Calculated properties

PBEsol gives tetragonal LiAgSb2 [P4/nmm, no. 129] an energy of formation of -0.2 eV per atom.